First-principles data

Calculations on the recoil ejection of Mo from the surface of initially bare Mo(110), then modified (added H: 1.2 per nm²) (kick along the outward normal to the Mo atom, which has 10 Mo-Mo and 1 Mo-H bonds to the surface and lies 1.11 Å below the highest atom, 0.84 nm² cell at 0 K, one trajectory after a recoil of 7.981 eV) with r2SCAN molecular dynamics yield an out-of-plane kinetic energy of the molybdenum atom at 137.19 fs of 1.02 eV, an out-of-plane kinetic energy of the molybdenum atom at 174.59 fs of 0.69 eV and an out-of-plane kinetic energy of the molybdenum atom at 220.79 fs of 0.52 eV.